First-principles data

oxygen vacancy with incorporated fluorine near the interface between amorphous Al2O3 and the amorphous SiO2 beneath it, 2.1 Å into the a-Al2O3 from interface 1 by r2SCAN (remark: one site in one model; includes a wider rearrangement of the stack; not checked against measurements) → binding energy of F relative to a free F atom (positive if bound), Fermi level at the CBM of amorphous Al2O3 6.80 eV
Y2O3(111) (bixbyite, hydroxylated, 3.1 bridging OH/nm²), band of the antisymmetric Mo-O stretch of O bonded to Mo and Y (2 modes per cell) at the reacting site after the step O-H* + MoO2Cl2 → O-MoO2Cl* + HCl, 1.9 nm² per periodic cell by r2SCAN+rVV10 (remark: such values missed their lab check in r2SCAN+rVV10; the product may have lower forms) → harmonic band position averaged over modes with intensities as weights 910 cm⁻¹, harmonic frequency ω of the deuterated analog (D for H) 910 cm⁻¹
low-density a-InGaZnO4 (ρ = 5.24 g/cm³), O atom (of a hydroxyl; neighbours Ga at 1.86 Å (which has 4 O), Zn at 1.92 Å (4 O); H at 0.982 Å; 0.98 Å from the defect) at interstitial H (charge +1; as a hydroxyl; nearest metals Ga at 2.4 Å, Zn at 2.4 Å, In at 3.1 Å, Ga at 3.3 Å and Ga at 3.3 Å), broadened by 1 eV, energy scale aligned to the experimental peak of ZnO by r2SCAN with a full core hole (remark: such values missed their lab check; a learned potential made the glass) → O K-edge XANES onset energy at σ = 0.25 Mb 534.31 eV, O K-edge XAS centroid (528–548 eV) 539.36 eV, O K-edge XAS peak position (1st of 2 peaks) 537.0 eV, hν at the 2nd of 2 O K-edge absorption maxima 546.1 eV
GeO2/Ge(001) interface, O vacancy (charge 0; 0.9 Å into the Ge from the interface; nearest its centre are Ge at 1.4 Å, Ge at 1.6 Å and O at 2.2 Å) in a stack by PBEsol on HSE06 geometries (remark: atoms' shifts narrowly missed their lab check; one small model of the interface) → defect-induced Ge 2p core-level binding-energy shift without final-state effects, for an individual atom 1.4 Å from the defect centre 0.09 eV, defect-induced Ge 2p core-level binding-energy shift without final-state effects, for an individual atom 1.6 Å from the defect centre 0.10 eV, defect-induced O 1s core-level binding-energy shift without final-state effects, for an individual atom 2.2 Å from the defect centre 0.15 eV, defect-induced O 1s core-level binding-energy shift without final-state effects, for an individual atom 2.6 Å from the defect centre 0.10 eV, defect-induced Ge 2p core-level binding-energy shift without final-state effects, for an individual atom 3.3 Å from the defect centre 0.09 eV, initial-state ΔBE(Ge 2p) due to the defect (avg. of 2 atoms, 3.4 Å from defect center) 0.01 eV
step Si2H6* + F* → SiH3SiH2* + HF* on Mo(321) with a preadsorbed F coverage of 10.8 nm⁻², slab cell with a surface area of 1.11 nm² by harmonic transition-state theory on RPBE//rev-vdW-DF2 (remark: an adsorbate has partly split; an adsorbed state may be short-lived; it may split as it lands; the barrier may be far too high, as the path may not begin at the reactant's lowest pose) → log10 of the site-normalized forward rate constant in s⁻¹ at unit coverages, 200 °C -1.7, log10 of the site-normalized forward rate constant in s⁻¹ at unit coverages, 300 °C 1.4, log10 of the site-normalized forward rate constant in s⁻¹ at unit coverages, 400 °C 3.5
amorphous InGaZnO_x (In/Ga/Zn molar ratio 4/1/1), O atom (bonded to 4 In; 3.61 Å from the defect) at interstitial H (charge -1; as a hydroxyl; nearest metals In at 2.5 Å, In at 2.7 Å, In at 2.8 Å, In at 3.2 Å and In at 3.3 Å) by r2SCAN (remark: such values missed their lab check; a learned potential made the glass; metals trap two of the electrons, and in HSE06 such forms are almost never as stable as charge +1; includes a lasting rearrangement of the glass; the sign means little, as η is near 1) → ¹⁷O quadrupole coupling C_Q (eQV_zz/h) -2.39 MHz, quadrupole asymmetry parameter η 0.90
the aqueous equilibrium [Sc(C6H4O2)(H2O)4]⁺ + C6H4O2²⁻ ⇌ [Sc(C6H4O2)2(H2O)2]⁻ + 2 H2O, ligand, in any protonation state: catecholate by ωB97M-V/SMD//B3LYP-D4 with no outer waters (remark: this method missed its lab check; the method's mean absolute error on like measurements is 9.3 log units) → log K for binding at 25 °C 27.3, standard free energy of reaction (ΔG°_r, 25 °C) -155.9 kJ mol⁻¹
osmium (Os) (P6_3/mmc, #194), Ti at a substitutional site by RPBE on r2SCAN geometries (remark: not checked against measurements) → heat of solution of Ti from bulk titanium -1.03 eV